Relaxed structures from a DFT study of these cases:
- rutile TiO2 with 1 Zn for Ti and 2 Sb for Ti in 16 formula units; lowest arrangement found, stress-free
- anatase TiO2 with 1 Zn for Ti and 2 Sb for Ti in 16 formula units; lowest arrangement found, stress-free
- α-PbO2-type TiO2 with 1 Zn for Ti and 2 Sb for Ti in 16 formula units; lowest arrangement found, stress-free

They can include metastable forms, forms that only their symmetry keeps from distorting, and reference structures, such as a clean host or a free molecule. Many lattices were held, and may come from another functional. Learned potentials proposed many of the starting structures, and made any amorphous part.

A crystal, started in the rutile structure (Ti13ZnSb2O32), loosely relaxed in PBEsol with the lattice free:
{"group": "Cm", "cell": {"a": 11.879, "b": 13.033, "c": 8.841, "beta": 132.14}, "sites": [["O", "2a", 0.0186, 0, 0.7953], ["O", "2a", 0.0196, 0.5, 0.8013], ["O", "2a", 0.2173, 0.5, 0.1969], ["O", "2a", 0.2221, 0, 0.2026], ["O", "2a", 0.2735, 0.5, 0.8024], ["O", "2a", 0.2784, 0, 0.7955], ["O", "2a", 0.4701, 0.5, 0.1958], ["O", "2a", 0.482, 0, 0.2027], ["O", "4b", 0.0243, 0.2514, 0.3042], ["O", "4b", 0.2195, 0.2489, 0.6936], ["O", "4b", 0.2458, 0.098, 0.4963], ["O", "4b", 0.2464, 0.158, 0.9995], ["O", "4b", 0.2472, 0.3481, 0.9994], ["O", "4b", 0.2491, 0.402, 0.5028], ["O", "4b", 0.2743, 0.2507, 0.3039], ["O", "4b", 0.4696, 0.2493, 0.693], ["O", "4b", 0.4967, 0.1529, 0.9992], ["O", "4b", 0.4972, 0.3467, 0.999], ["O", "4b", 0.4974, 0.4027, 0.4984], ["O", "4b", 0.4985, 0.0972, 0.5006], ["Sb", "2a", 0.0008, 0, 0.9989], ["Sb", "2a", 0.2425, 0.5, 0.999], ["Ti", "2a", 0.1177, 0.5, 0.4857], ["Ti", "2a", 0.1314, 0, 0.5126], ["Ti", "2a", 0.3709, 0, 0.4923], ["Ti", "2a", 0.3774, 0.5, 0.5059], ["Ti", "2a", 0.4878, 0, 0.9987], ["Ti", "4b", 0.0058, 0.2497, 0.5089], ["Ti", "4b", 0.1309, 0.2486, 0.0127], ["Ti", "4b", 0.2549, 0.25, 0.5075], ["Ti", "4b", 0.3785, 0.2422, 0.012], ["Zn", "2a", 0.2496, 0, 0.9985]]}

A crystal, started in the rutile structure (Ti13ZnSb2O32), loosely relaxed in PBEsol with the lattice free:
{"group": "Cm", "cell": {"a": 11.906, "b": 13.073, "c": 8.831, "beta": 132.35}, "sites": [["O", "2a", 0.0129, 0.5, 0.2924], ["O", "2a", 0.0303, 0, 0.3027], ["O", "2a", 0.2168, 0.5, 0.6983], ["O", "2a", 0.2266, 0, 0.6953], ["O", "2a", 0.2777, 0.5, 0.2964], ["O", "2a", 0.2788, 0, 0.3058], ["O", "2a", 0.4766, 0, 0.6982], ["O", "2a", 0.4805, 0.5, 0.7037], ["O", "4b", 0.0001, 0.4029, 0.0009], ["O", "4b", 0.0003, 0.153, 0.4993], ["O", "4b", 0.0003, 0.3471, 0.497], ["O", "4b", 0.001, 0.0984, 0.9982], ["O", "4b", 0.0276, 0.2514, 0.8046], ["O", "4b", 0.2215, 0.2484, 0.1926], ["O", "4b", 0.2484, 0.0977, 0.9961], ["O", "4b", 0.2492, 0.3417, 0.4971], ["O", "4b", 0.2492, 0.4007, 0.0023], ["O", "4b", 0.2515, 0.1507, 0.5005], ["O", "4b", 0.278, 0.2509, 0.805], ["O", "4b", 0.4718, 0.2501, 0.1924], ["Sb", "2a", 0.0022, 0, 0.502], ["Sb", "2a", 0.3732, 0.5, 0.9972], ["Ti", "2a", 0.0021, 0.5, 0.4929], ["Ti", "2a", 0.1216, 0.5, 0.0107], ["Ti", "2a", 0.13, 0, 0.9914], ["Ti", "2a", 0.2689, 0, 0.5091], ["Ti", "2a", 0.3783, 0, 0.0064], ["Ti", "4b", 0.1236, 0.2552, 0.4986], ["Ti", "4b", 0.2428, 0.2513, 0.9984], ["Ti", "4b", 0.3678, 0.2481, 0.4986], ["Ti", "4b", 0.4932, 0.2515, 0.9989], ["Zn", "2a", 0.2475, 0.5, 0.4987]]}

A crystal, started in the rutile structure (Ti13ZnSb2O32), loosely relaxed in PBEsol with the lattice free:
{"group": "Cm", "cell": {"a": 11.903, "b": 13.074, "c": 8.827, "beta": 132.32}, "sites": [["O", "2a", 0.0957, 0, 0.2031], ["O", "2a", 0.0967, 0.5, 0.1962], ["O", "2a", 0.1457, 0.5, 0.8036], ["O", "2a", 0.1545, 0, 0.7953], ["O", "2a", 0.3443, 0.5, 0.1999], ["O", "2a", 0.3618, 0, 0.2073], ["O", "2a", 0.3977, 0.5, 0.8029], ["O", "2a", 0.3995, 0, 0.8052], ["O", "4b", 0.0952, 0.2496, 0.6954], ["O", "4b", 0.122, 0.3492, 0.9998], ["O", "4b", 0.1228, 0.0977, 0.4979], ["O", "4b", 0.1245, 0.1582, 0.0037], ["O", "4b", 0.1245, 0.4006, 0.5065], ["O", "4b", 0.1516, 0.2525, 0.3077], ["O", "4b", 0.3457, 0.2486, 0.6954], ["O", "4b", 0.3712, 0.0971, 0.4983], ["O", "4b", 0.3718, 0.1527, 0.0004], ["O", "4b", 0.3736, 0.3469, 0.0021], ["O", "4b", 0.3768, 0.4016, 0.5041], ["O", "4b", 0.4017, 0.2498, 0.3077], ["Sb", "2a", 0.2478, 0.5, 0.5003], ["Sb", "2a", 0.371, 0.5, 0.0011], ["Ti", "2a", 0.0088, 0, 0.5023], ["Ti", "2a", 0.1087, 0.5, 0.9894], ["Ti", "2a", 0.2426, 0, 0.4882], ["Ti", "2a", 0.3616, 0, 0.9935], ["Ti", "2a", 0.4837, 0, 0.4885], ["Ti", "4b", 0.0056, 0.2519, 0.0011], ["Ti", "4b", 0.1301, 0.2511, 0.5013], ["Ti", "4b", 0.2504, 0.2448, 0.002], ["Ti", "4b", 0.3805, 0.2517, 0.5021], ["Zn", "2a", 0.1278, 0, 0.0016]]}

A crystal, started in the rutile structure (Ti13ZnSb2O32), loosely relaxed in PBEsol with the lattice free:
{"group": "Cm", "cell": {"a": 11.891, "b": 13.033, "c": 8.836, "beta": 132.25}, "sites": [["O", "2a", 0.101, 0.5, 0.7093], ["O", "2a", 0.1036, 0, 0.7028], ["O", "2a", 0.1528, 0, 0.3097], ["O", "2a", 0.1552, 0.5, 0.3034], ["O", "2a", 0.3489, 0, 0.7029], ["O", "2a", 0.358, 0.5, 0.7094], ["O", "2a", 0.3979, 0, 0.3033], ["O", "2a", 0.4067, 0.5, 0.3097], ["O", "4b", 0.1008, 0.2495, 0.2012], ["O", "4b", 0.1273, 0.1509, 0.5048], ["O", "4b", 0.1276, 0.4021, 0.0057], ["O", "4b", 0.1276, 0.0978, 0.0057], ["O", "4b", 0.1277, 0.3416, 0.5055], ["O", "4b", 0.1558, 0.2494, 0.8118], ["O", "4b", 0.3507, 0.2505, 0.2011], ["O", "4b", 0.3773, 0.4026, 0.0052], ["O", "4b", 0.3778, 0.3467, 0.5067], ["O", "4b", 0.3782, 0.0974, 0.0068], ["O", "4b", 0.3788, 0.1534, 0.5068], ["O", "4b", 0.4054, 0.2494, 0.8119], ["Sb", "2a", 0.3776, 0.5, 0.5067], ["Sb", "2a", 0.3788, 0, 0.5067], ["Ti", "2a", 0.0067, 0.5, 0.016], ["Ti", "2a", 0.1279, 0, 0.5061], ["Ti", "2a", 0.2472, 0.5, 0.9966], ["Ti", "2a", 0.2569, 0, 0.0159], ["Ti", "2a", 0.4974, 0.5, 0.9967], ["Ti", "4b", 0.0012, 0.2513, 0.4942], ["Ti", "4b", 0.1214, 0.2501, 0.9988], ["Ti", "4b", 0.2427, 0.2513, 0.4946], ["Ti", "4b", 0.3705, 0.2501, 0.9971], ["Zn", "2a", 0.1281, 0.5, 0.5066]]}

A crystal, started in the rutile structure (Ti13ZnSb2O32), loosely relaxed in PBEsol with the lattice free:
{"group": "C2", "cell": {"a": 13.024, "b": 11.906, "c": 9.23, "beta": 134.86}, "sites": [["O", "4c", 0.0953, 0.7555, 0.1934], ["O", "4c", 0.0971, 0.0042, 0.1933], ["O", "4c", 0.0973, 0.7546, 0.6959], ["O", "4c", 0.098, 0.5068, 0.1964], ["O", "4c", 0.0987, 0.0014, 0.6987], ["O", "4c", 0.1, 0.2529, 0.1967], ["O", "4c", 0.1023, 0.2503, 0.703], ["O", "4c", 0.1038, 0.5146, 0.7059], ["O", "4c", 0.1499, 0.1307, 0.997], ["O", "4c", 0.152, 0.3797, 0.9976], ["O", "4c", 0.1526, 0.8795, 0.5011], ["O", "4c", 0.1526, 0.6299, 0.0024], ["O", "4c", 0.1532, 0.6288, 0.4996], ["O", "4c", 0.1533, 0.8796, 0.0025], ["O", "4c", 0.1538, 0.1298, 0.4997], ["O", "4c", 0.1572, 0.3793, 0.4992], ["Sb", "2a", 0, 0.3798, 0], ["Sb", "2b", 0, 0.1267, 0.5], ["Ti", "2a", 0, 0.1209, 0], ["Ti", "2a", 0, 0.639, 0], ["Ti", "2a", 0, 0.88, 0], ["Ti", "2b", 0, 0.6236, 0.5], ["Ti", "2b", 0, 0.8673, 0.5], ["Ti", "4c", 0.2428, 0.5049, 0.4961], ["Ti", "4c", 0.2478, 0.2521, 0.9897], ["Ti", "4c", 0.2496, 0.5057, 0.9929], ["Ti", "4c", 0.2499, 0.2604, 0.4965], ["Zn", "2b", 0, 0.3826, 0.5]]}

A crystal, started in the rutile structure (32 O, 2 Sb, 13 Ti and 1 Zn atoms), loosely relaxed in PBEsol with the lattice free:
48
Lattice="4.6083 4.6062 5.9533 4.6087 4.6069 -5.9541 -4.6246 4.6231 -5.9538" pbc="T T T"
O 0.9 8.291 -10.367
O -1.409 7.825 -8.917
O 1.423 10.601 -8.913
Ti 0.031 9.235 -8.8
Ti 2.333 11.477 -7.463
Ti 2.383 6.931 -7.421
O 0.904 8.322 -7.416
Sb -4.598 4.61 -5.929
O -3.181 6 -5.926
O 1.44 6.009 -5.931
O -1.377 7.805 -5.926
O 3.213 7.784 -5.943
Ti 0.047 9.254 -5.931
O 1.386 10.616 -5.926
O 3.199 12.431 -5.926
O 0.944 3.646 -4.496
O -0.913 5.543 -4.492
O 3.739 5.512 -4.413
Ti -2.206 6.905 -4.448
Ti 2.351 6.9 -4.374
O 0.916 8.331 -4.444
O 5.536 8.305 -4.445
O 3.708 10.106 -4.446
Ti 0.03 9.235 -3.062
Ti 4.621 9.203 -3.106
O -1.441 3.145 -2.959
O 1.468 6.048 -2.959
O -1.384 7.798 -2.951
O 3.222 7.806 -2.958
O 1.399 10.627 -2.953
O 6.023 10.601 -2.958
Zn 0.013 4.596 -2.92
Ti 2.34 2.359 -1.479
O 3.735 5.481 -1.463
Ti 2.252 6.867 -1.467
O 0.907 8.299 -1.494
O 5.533 8.276 -1.506
O 3.713 10.13 -1.507
O 0.973 3.655 -1.352
O -0.949 5.544 -1.347
Ti 0.013 4.595 -0.056
O 1.423 6.017 0.011
O 3.197 7.791 0.022
Sb 4.622 9.203 -0.012
O 3.724 5.471 1.509
Ti 6.881 6.93 1.535
Ti 2.285 6.899 1.58
O 3.731 5.503 4.461

A crystal, started in the rutile structure (32 O, 2 Sb, 13 Ti and 1 Zn atoms), relaxed in PBEsol with the lattice free:
48
Lattice="4.6114 4.6146 5.9392 4.611 4.6159 -5.94 -4.6307 4.6353 -5.9403" pbc="T T T"
O 0.918 8.326 -10.421
Ti -2.202 6.971 -7.432
Ti 2.193 6.978 -7.422
Ti 2.266 11.444 -7.433
O 0.915 8.323 -7.335
Sb 4.602 4.633 -5.899
O 1.4 6.029 -5.945
O 3.208 7.831 -5.948
Ti 4.58 9.167 -5.941
O 0.87 3.733 -4.457
O -0.92 5.545 -4.46
O 3.658 5.574 -4.48
Ti 2.275 6.874 -4.457
O 0.889 8.349 -4.506
O 5.493 8.362 -4.457
O 3.679 10.149 -4.461
Ti -2.282 6.883 -4.439
Ti 2.354 11.523 -4.438
O -1.421 3.218 -2.969
O 3.148 3.167 -2.986
Ti -0.021 4.545 -2.969
O 1.384 6.055 -2.969
O 6.062 6.091 -2.985
O 3.18 7.843 -2.969
Ti 4.587 9.157 -2.97
O 6.006 10.661 -2.97
Zn 4.602 4.635 -2.942
O 0.889 3.749 -1.492
O -0.938 5.526 -1.491
Ti 2.315 6.853 -1.481
O 5.48 8.343 -1.492
O 0.886 8.356 -1.494
O 3.7 10.167 -1.492
O 3.655 5.571 -1.396
Ti 4.603 4.634 -0.115
O 1.402 1.431 -0.003
O 3.194 3.216 -0.01
O 6.011 6.043 -0.012
O 1.368 6.061 -0.005
O 7.803 7.831 -0.003
O 3.179 7.861 -0.008
Ti 4.579 9.166 -0.002
O 3.684 5.544 1.434
Ti 2.214 6.936 1.484
Sb 4.603 4.631 2.909
O 3.206 3.226 2.964
O 6.003 6.032 2.963
O 3.69 5.541 4.445

A crystal, started in the rutile structure (32 O, 2 Sb, 13 Ti and 1 Zn atoms), relaxed in r2SCAN+rVV10 with the lattice free:
48
Lattice="4.599 4.5992 5.9555 4.5986 4.5997 -5.9557 -4.6167 4.6175 -5.956" pbc="T T T"
O 0.909 8.286 -10.463
Ti -2.221 6.958 -7.453
Ti 2.236 11.415 -7.453
Ti 2.206 6.972 -7.441
O 0.906 8.287 -7.357
O 1.391 5.998 -5.961
O 3.195 7.801 -5.962
Sb 4.586 4.607 -5.921
O 0.872 3.708 -4.469
O -0.917 5.521 -4.471
O 3.649 5.544 -4.506
Ti 2.299 6.872 -4.468
O 0.882 8.311 -4.504
O 5.483 8.32 -4.469
O 3.67 10.109 -4.471
Ti -2.305 6.869 -4.45
Ti 2.324 11.499 -4.449
O -1.422 3.206 -2.977
O 3.137 3.152 -2.991
Ti -0.001 4.572 -2.977
Zn 4.586 4.608 -2.958
O 1.381 6.02 -2.978
O 6.04 6.057 -2.991
O 3.173 7.81 -2.977
Ti 4.596 9.17 -2.977
O 5.985 10.615 -2.978
O 0.888 3.722 -1.496
O -0.932 5.505 -1.494
Ti 2.336 6.842 -1.484
O 0.875 8.319 -1.499
O 5.47 8.305 -1.495
O 3.687 10.124 -1.495
O 3.65 5.542 -1.402
Ti 4.586 4.607 -0.105
O 1.391 1.41 -0.002
O 3.182 3.199 -0.01
Ti -0.009 4.579 -0.001
O 1.364 6.025 -0.006
O 5.993 6.011 -0.01
O 3.169 7.828 -0.007
O 7.783 7.801 -0.002
Ti 4.589 9.178 -0.001
O 3.675 5.516 1.452
Ti 2.236 6.935 1.489
Sb 4.587 4.605 2.923
O 3.197 3.212 2.972
O 5.98 5.997 2.972
O 3.683 5.509 4.457

A crystal, started in the rutile structure (Ti13ZnSb2O32), relaxed in LDA with the lattice free:
{"group": "Fmm2", "cell": {"a": 12.923, "b": 12.968, "c": 11.79}, "sites": [["O", "8c", 0, 0.0986, 0.1265], ["O", "8c", 0, 0.0991, 0.3802], ["O", "8c", 0, 0.1019, 0.8774], ["O", "8c", 0, 0.1019, 0.6189], ["O", "8d", 0.152, 0, 0.251], ["O", "8d", 0.1525, 0, 0.5012], ["O", "8d", 0.1532, 0, 0.0015], ["O", "8d", 0.157, 0, 0.7524], ["O", "16e", 0.0974, 0.249, 0.2508], ["O", "16e", 0.0981, 0.2481, 0.0013], ["O", "16e", 0.2484, 0.1523, 0.6264], ["O", "16e", 0.2494, 0.1523, 0.3761], ["Sb", "4a", 0, 0, 0.256], ["Sb", "4a", 0, 0, 0.9971], ["Ti", "4a", 0, 0, 0.5108], ["Ti", "8b", 0.25, 0.25, 0.0011], ["Ti", "8b", 0.25, 0.25, 0.251], ["Ti", "8c", 0, 0.2439, 0.6256], ["Ti", "8c", 0, 0.247, 0.8758], ["Ti", "8d", 0.2418, 0, 0.6266], ["Ti", "8d", 0.2484, 0, 0.8745], ["Zn", "4a", 0, 0, 0.7483]]}

A crystal, started in the columbite structure (32 O, 2 Sb, 13 Ti and 1 Zn atoms), loosely relaxed in PBEsol with the lattice free:
48
Lattice="4.5588 5.5329 0.006 4.5645 -5.5376 0.0093 -0.0165 0.0029 -9.8589" pbc="T T T"
O 3.315 -3.421 -9.454
O 3.494 -0.654 -9.465
O 3.317 2.105 -9.461
O 8.077 -0.646 -9.442
Ti 4.564 -4.55 -8.63
Ti 2.307 -1.818 -8.565
Ti 6.789 -1.765 -8.585
Ti 4.527 0.958 -8.569
O 5.623 -0.608 -7.901
O 5.778 -3.387 -7.787
O 1.03 -0.631 -7.79
O 5.769 2.124 -7.797
O 3.243 -2.158 -7.039
O 3.465 0.741 -7.036
O 8.088 0.653 -6.988
O 3.306 3.452 -6.998
Zn 4.576 -0.967 -6.185
Ti 6.876 1.835 -6.226
Ti 2.268 1.858 -6.186
Ti 4.581 4.542 -6.219
O 1.047 0.664 -5.351
O 5.884 -2.164 -5.255
O 5.659 0.713 -5.329
O 5.8 3.456 -5.307
O 3.341 -3.354 -4.539
O 3.465 -0.605 -4.46
O 8.084 -0.626 -4.531
O 3.35 2.159 -4.533
Sb 4.555 -4.648 -3.67
Ti 6.806 -1.873 -3.729
Ti 2.302 -1.822 -3.709
Sb 4.581 0.879 -3.697
O 5.807 -3.384 -2.819
O 1.036 -0.637 -2.833
O 5.611 -0.642 -2.833
O 5.806 2.155 -2.826
O 3.327 -2.096 -2.063
O 3.516 0.666 -2.019
O 8.06 0.658 -2.006
O 3.327 3.41 -2.033
Ti 4.534 -1.014 -1.159
Ti 2.298 1.822 -1.151
Ti 6.782 1.816 -1.155
Ti 4.525 4.499 -1.154
O 5.807 -2.117 -0.385
O 1.049 0.664 -0.379
O 5.595 0.657 -0.412
O 5.804 3.405 -0.39

A crystal, started in the columbite structure (32 O, 2 Sb, 13 Ti and 1 Zn atoms), loosely relaxed in PBEsol with the lattice free:
48
Lattice="4.5694 5.5382 -0.0068 4.5526 -5.5243 -0.0026 0.0102 0.0038 -9.8612" pbc="T T T"
O 3.336 -3.4 -9.499
O 3.537 -0.602 -9.482
O 8.09 -0.613 -9.481
O 3.329 2.134 -9.437
Ti 4.596 -4.61 -8.662
Ti 6.822 -1.722 -8.723
Ti 4.536 0.977 -8.704
Sb 2.299 -1.878 -8.63
O 5.797 -3.395 -7.848
O 1.058 -0.599 -7.802
O 5.619 -0.64 -7.804
O 5.821 2.126 -7.789
O 3.355 -2.111 -6.975
O 3.544 0.641 -7.038
O 8.106 0.683 -7.025
O 3.343 3.442 -7.03
Ti 4.602 -0.915 -6.158
Sb 2.313 1.919 -6.175
Ti 6.875 1.751 -6.102
Ti 4.562 4.612 -6.094
O 5.756 -2.129 -5.391
O 5.834 3.411 -5.353
O 1.081 0.637 -5.329
O 5.627 0.633 -5.329
O 3.521 -0.654 -4.552
O 8.169 -0.575 -4.597
O 3.319 -3.413 -4.529
O 3.391 2.076 -4.541
Ti 4.57 -4.581 -3.704
Ti 2.278 -1.79 -3.737
Zn 6.875 -1.78 -3.665
Ti 4.567 0.912 -3.651
O 1.042 -0.679 -2.88
O 5.802 2.126 -2.881
O 5.757 -3.488 -2.817
O 5.531 -0.59 -2.831
O 3.305 -2.128 -2.089
O 8.075 0.635 -2.087
O 3.502 0.656 -2.059
O 3.371 3.386 -1.954
Ti 4.551 -0.966 -1.33
Ti 2.254 1.825 -1.267
Ti 6.82 1.771 -1.33
Ti 4.532 4.564 -1.298
O 5.789 -2.088 -0.409
O 1.051 0.672 -0.384
O 5.609 0.681 -0.404
O 5.799 3.421 -0.432

A crystal, started in the columbite structure (32 O, 2 Sb, 13 Ti and 1 Zn atoms), loosely relaxed in PBEsol with the lattice free:
48
Lattice="4.5547 5.5311 -0.001 4.5642 -5.5389 -0.0096 0.0114 -0.0077 -9.863" pbc="T T T"
O 3.342 -3.412 -9.493
O 3.537 -0.615 -9.486
O 8.097 -0.647 -9.486
O 3.34 2.132 -9.458
Ti 6.835 -1.762 -8.665
Ti 4.526 -4.624 -8.588
Sb 2.316 -1.898 -8.619
Ti 4.616 0.966 -8.646
O 5.815 -3.395 -7.829
O 1.081 -0.612 -7.791
O 5.629 -0.613 -7.807
O 5.764 2.155 -7.84
O 8.169 0.607 -7.06
O 3.395 -2.053 -6.991
O 3.532 0.678 -7.025
O 3.308 3.434 -6.998
Ti 2.253 1.794 -6.277
Ti 4.529 4.584 -6.194
Ti 4.581 -0.858 -6.145
Zn 6.886 1.811 -6.106
O 5.79 -2.098 -5.362
O 5.537 0.621 -5.276
O 1.041 0.719 -5.337
O 5.758 3.529 -5.286
O 8.066 -0.582 -4.554
O 3.323 2.151 -4.561
O 3.502 -0.62 -4.526
O 3.378 -3.35 -4.396
Ti 4.546 -4.538 -3.761
Ti 2.255 -1.785 -3.756
Sb 6.852 -1.886 -3.7
Ti 4.584 0.939 -3.747
O 5.784 2.129 -2.868
O 5.819 -3.4 -2.836
O 1.055 -0.644 -2.849
O 5.609 -0.611 -2.848
O 8.089 0.657 -2.076
O 3.316 -2.093 -2.031
O 3.53 0.661 -2.046
O 3.351 3.439 -2.036
Ti 6.821 1.778 -1.337
Ti 4.605 4.653 -1.258
Ti 4.529 -0.979 -1.248
Ti 2.329 1.754 -1.149
O 5.807 -2.084 -0.402
O 1.056 0.651 -0.404
O 5.612 0.691 -0.402
O 5.792 3.444 -0.429

A crystal, started in the columbite structure (32 O, 2 Sb, 13 Ti and 1 Zn atoms), loosely relaxed in PBEsol with the lattice free:
48
Lattice="4.5606 5.5361 -0.001 4.5621 -5.5373 -0.0094 0.0112 -0.0075 -9.8545" pbc="T T T"
O 3.512 -0.667 -9.457
O 8.074 -0.641 -9.466
O 3.321 2.113 -9.462
O 3.338 -3.425 -9.435
Ti 4.559 -4.597 -8.596
Ti 2.257 -1.764 -8.56
Ti 6.907 -1.781 -8.636
Ti 4.584 1.003 -8.589
O 5.794 -3.433 -7.797
O 1.033 -0.641 -7.804
O 5.615 -0.643 -7.817
O 5.813 2.127 -7.847
O 3.338 -2.119 -7.028
O 3.52 0.667 -7.026
O 8.077 0.671 -7.024
O 3.314 3.422 -7.02
Ti 4.617 -1.022 -6.22
Ti 2.27 1.787 -6.213
Ti 6.907 1.833 -6.128
Ti 4.565 4.542 -6.115
O 5.76 3.382 -5.475
O 5.827 -2.131 -5.352
O 5.644 0.641 -5.378
O 1.057 0.635 -5.342
O 3.574 -0.614 -4.655
O 3.37 -3.497 -4.596
O 3.316 2.146 -4.554
O 8.078 -0.687 -4.54
Zn 2.257 -1.771 -3.763
Ti 4.618 -4.578 -3.722
Ti 6.883 -1.843 -3.699
Sb 4.537 0.837 -3.727
O 5.807 -3.416 -2.876
O 5.734 2.152 -2.886
O 5.599 -0.66 -2.846
O 0.951 -0.577 -2.822
O 3.473 0.632 -2.055
O 8.046 0.637 -2.091
O 3.303 3.42 -2.075
O 3.359 -2.14 -2.017
Ti 4.556 4.638 -1.315
Ti 2.245 1.816 -1.199
Sb 6.82 1.907 -1.244
Ti 4.539 -1.005 -1.147
O 5.805 -2.126 -0.403
O 5.577 0.634 -0.394
O 1.029 0.674 -0.388
O 5.784 3.435 -0.392

A crystal, started in the columbite structure (32 O, 2 Sb, 13 Ti and 1 Zn atoms), loosely relaxed in PBEsol with the lattice free:
48
Lattice="4.5568 5.5324 0.0057 4.5634 -5.5379 0.0085 -0.0154 0.0025 -9.8641" pbc="T T T"
O 3.227 -3.35 -9.516
O 3.514 -0.656 -9.481
O 3.308 2.135 -9.487
O 8.003 -0.684 -9.427
Zn 4.519 -4.547 -8.573
Ti 6.799 -1.884 -8.602
Ti 2.289 -1.842 -8.599
Sb 4.553 0.862 -8.642
O 1.082 -0.716 -7.752
O 5.587 -0.65 -7.766
O 5.789 2.121 -7.77
O 5.856 -3.361 -7.727
O 3.322 -2.129 -6.982
O 3.507 0.644 -6.966
O 3.329 3.422 -6.989
O 8.033 0.619 -6.846
Ti 6.84 1.754 -6.15
Ti 2.237 1.855 -6.202
Ti 4.57 4.589 -6.231
Ti 4.515 -1.001 -6.061
O 5.797 -2.109 -5.3
O 5.577 0.645 -5.307
O 1.054 0.674 -5.318
O 5.78 3.447 -5.31
O 3.312 -3.407 -4.521
O 3.499 -0.657 -4.528
O 8.09 -0.647 -4.491
O 3.318 2.135 -4.508
Ti 4.584 -4.522 -3.77
Ti 2.219 -1.842 -3.738
Ti 6.912 -1.797 -3.732
Ti 4.556 1.008 -3.691
O 5.792 -3.434 -2.856
O 5.609 -0.664 -2.871
O 1.038 -0.65 -2.888
O 5.78 2.137 -2.88
O 3.314 -2.112 -2.094
O 3.523 0.645 -2.072
O 8.069 0.66 -2.075
O 3.312 3.405 -2.082
Ti 4.61 -1.023 -1.333
Ti 2.28 1.785 -1.275
Ti 6.884 1.89 -1.181
Sb 4.533 4.684 -1.199
O 1.088 0.64 -0.451
O 5.793 -2.129 -0.394
O 5.61 0.637 -0.445
O 5.774 3.4 -0.379

A crystal, started in the columbite structure (Ti13ZnSb2O32), relaxed in PBEsol with the lattice free:
{"group": "C2", "cell": {"a": 9.128, "b": 11.07, "c": 9.843, "beta": 90.18}, "sites": [["O", "4c", 0.1123, 0.9421, 0.6661], ["O", "4c", 0.1125, 0.0588, 0.4153], ["O", "4c", 0.1132, 0.9409, 0.1644], ["O", "4c", 0.1145, 0.0595, 0.9151], ["O", "4c", 0.1147, 0.5579, 0.9194], ["O", "4c", 0.1156, 0.4401, 0.1623], ["O", "4c", 0.1194, 0.443, 0.6731], ["O", "4c", 0.1218, 0.5628, 0.4156], ["O", "4c", 0.1331, 0.1923, 0.6652], ["O", "4c", 0.1335, 0.6935, 0.6656], ["O", "4c", 0.135, 0.8076, 0.9161], ["O", "4c", 0.135, 0.1894, 0.1633], ["O", "4c", 0.1351, 0.8114, 0.4139], ["O", "4c", 0.1368, 0.6933, 0.1637], ["O", "4c", 0.1369, 0.307, 0.9159], ["O", "4c", 0.146, 0.3032, 0.4094], ["Sb", "4c", 0.0022, 0.578, 0.2511], ["Ti", "2a", 0, 0.4021, 0], ["Ti", "2a", 0, 0.9083, 0], ["Ti", "2b", 0, 0.9145, 0.5], ["Ti", "4c", 0.0019, 0.0873, 0.7508], ["Ti", "4c", 0.2416, 0.1659, 0.4992], ["Ti", "4c", 0.2444, 0.8377, 0.2519], ["Ti", "4c", 0.2454, 0.8328, 0.7437], ["Ti", "4c", 0.2462, 0.163, 0.0016], ["Zn", "2b", 0, 0.4081, 0.5]]}

A crystal, started in the columbite structure (Ti13ZnSb2O32), loosely relaxed in r2SCAN+rVV10 with the lattice free:
{"group": "C2", "cell": {"a": 9.114, "b": 11.062, "c": 9.849, "beta": 90.18}, "sites": [["O", "4c", 0.1128, 0.9424, 0.6659], ["O", "4c", 0.1131, 0.0583, 0.4151], ["O", "4c", 0.1137, 0.9411, 0.1644], ["O", "4c", 0.1144, 0.558, 0.9184], ["O", "4c", 0.115, 0.0592, 0.9149], ["O", "4c", 0.1155, 0.4409, 0.1628], ["O", "4c", 0.1194, 0.4438, 0.6734], ["O", "4c", 0.1214, 0.5624, 0.4149], ["O", "4c", 0.1324, 0.6932, 0.6657], ["O", "4c", 0.1328, 0.1928, 0.6649], ["O", "4c", 0.1347, 0.8073, 0.9162], ["O", "4c", 0.135, 0.1898, 0.163], ["O", "4c", 0.135, 0.8109, 0.4141], ["O", "4c", 0.1359, 0.6929, 0.1641], ["O", "4c", 0.1363, 0.307, 0.9157], ["O", "4c", 0.1455, 0.3026, 0.409], ["Sb", "4c", 0.0022, 0.578, 0.2513], ["Ti", "2a", 0, 0.4027, 0], ["Ti", "2a", 0, 0.9084, 0], ["Ti", "2b", 0, 0.9144, 0.5], ["Ti", "4c", 0.0017, 0.0874, 0.7509], ["Ti", "4c", 0.2422, 0.1655, 0.4993], ["Ti", "4c", 0.245, 0.8379, 0.2522], ["Ti", "4c", 0.2459, 0.8329, 0.7436], ["Ti", "4c", 0.2469, 0.1631, 0.0013], ["Zn", "2b", 0, 0.4079, 0.5]]}

A crystal, started in the columbite structure (Ti13ZnSb2O32), loosely relaxed in LDA with the lattice free:
{"group": "C2", "cell": {"a": 9.053, "b": 10.964, "c": 9.77, "beta": 90.19}, "sites": [["O", "4c", 0.1124, 0.9423, 0.6663], ["O", "4c", 0.1124, 0.0584, 0.4154], ["O", "4c", 0.1132, 0.9412, 0.1647], ["O", "4c", 0.1143, 0.0591, 0.9155], ["O", "4c", 0.1145, 0.5575, 0.9195], ["O", "4c", 0.1158, 0.4404, 0.1621], ["O", "4c", 0.1191, 0.4428, 0.6726], ["O", "4c", 0.1218, 0.5623, 0.4161], ["O", "4c", 0.1335, 0.1925, 0.6657], ["O", "4c", 0.1338, 0.6937, 0.6655], ["O", "4c", 0.135, 0.1899, 0.1635], ["O", "4c", 0.1351, 0.8106, 0.4143], ["O", "4c", 0.1351, 0.8073, 0.916], ["O", "4c", 0.1365, 0.6935, 0.1637], ["O", "4c", 0.137, 0.3069, 0.9156], ["O", "4c", 0.1449, 0.3035, 0.4097], ["Sb", "4c", 0.0022, 0.5781, 0.2514], ["Ti", "2a", 0, 0.4025, 0], ["Ti", "2a", 0, 0.9094, 0], ["Ti", "2b", 0, 0.915, 0.5], ["Ti", "4c", 0.0017, 0.0864, 0.7508], ["Ti", "4c", 0.2417, 0.1665, 0.4994], ["Ti", "4c", 0.2449, 0.837, 0.2522], ["Ti", "4c", 0.2462, 0.8326, 0.744], ["Ti", "4c", 0.2466, 0.1636, 0.0017], ["Zn", "2b", 0, 0.4085, 0.5]]}
